First-principles data

According to DFT-r2SCAN, Cr5Si in Cmmm has a lattice constant a of 3.964 Å, a lattice parameter b of 8.517 Å, a unit-cell edge length c of 3.992 Å, a theoretical density of 7.098 g cm⁻³ and an average nearest-neighbour interatomic distance of 2.401 Å.
According to PBEsol+DMFT, nickel(III) sulfide in #166 (at 4.5 GPa) has a calculated electronic band gap of 0.00 eV.
At the DFT-HSE06 level, TaNb2WC4 in #160 (R3m order with 20% unlike pairs) shows a density of electronic states g(E) within roughly 0.4 eV on either side of the Fermi level of 0.301 states/eV per atom.
At the PET-OMat-S (machine-learned potential) level, Fe4CoPt3B4 in Amm2 shows an E_f of -0.12 eV per atom.
At the PET-OMat-S (machine-learned potential) level, MgTiCdGa in #47 (remark: without LO-TO splitting) shows a maximum zone-center phonon frequency (no LO-TO splitting) of 282 1/cm.
According to r²SCAN+rVV10, Sc2CuGeO5 in #156 has a magnetic moment of 0.11 Bohr magnetons per atom.
According to DFT-HSE06, RbAgC2N2 in #166 has a calculated electronic band gap of 4.96 eV.
According to r²SCAN+rVV10, BaSrCaFeO6 in #131 (remark: doubtful: it includes the strain energy of another functional's geometry) has an E_f of -2.44 eV per atom.
At the DFT (LDA) level, MnPd in #123 (+1.5% uniaxial strain along [001], other dimensions held) shows a magnetic moment of 0.00 Bohr magnetons per atom.
According to SOGGA, Au4S3 in #141 has a density of electronic states g(E) within roughly 0.4 eV on either side of the Fermi level of 0.424 states/eV per atom.
At the r²SCAN0 level, Hg2Cd6S7Se in #156 shows a calculated lowest direct bandgap of 2.169 eV and a median of the energy distribution of optical transitions of 7.318 eV.
At the rVV10 level, PbSnS2 in Amm2 (+1% biaxial strain in the (001) plane) shows an electron band mass of 0.15 m₀.
According to HSE03+SOC, Au3Ni4In2 in #12 (-1% biaxial strain in the (001) plane) has a density of electronic states g(E) within roughly 0.2 eV on either side of the Fermi level of 0.318 states/eV per atom.
At the DFT-r2SCAN level, Hf4N2AsS in P-6m2 (on the lattice of Hf4C2AsS) shows a density of electronic states g(E) within roughly 0.2 eV on either side of the Fermi level of 0.378 states/eV per atom.
At the DFT-HSE06 level, Pb3CdTe4 in #38 shows a calculated lowest direct bandgap of 1.183 eV and a harmonic mean of the directional hole effective masses of 0.164 m₀.
At the DFT-HSE06 level, BeCdGe2P4 in #82 shows a calculated electronic band gap of 1.75 eV.